Calculated properties

Formula, Symmetry, Case, Method, Result
Sc4Pt3Zn, P4/mmm, "+1.6% biaxial strain in the (001) plane, other dimensions held", r²SCAN, mean density of states in a window of roughly ±0.2 eV centred on EF 0.484 states/eV per atom; mean in-plane stress σ∥ (positive = tensile) 4.368 GPa
orthorhombic IrPdSr, Imma, -, r²SCAN, ρ_calc 10.94 g/cm³; mean nearest-neighbor separation 2.829 Å; cell length a 5.207 Å; lattice parameter b 5.610 Å; c lattice constant 8.027 Å; ⟨d⟩ from the Pd site to its 6 NNs 2.784 Å
monoclinic C₄H₁₀N₄S₂, P2₁/c, -, HSE06+D3, calculated band gap 4.70 eV
hexagonal PdSiZr, P-62m, -, LDA, ΔEf -1.05 eV/atom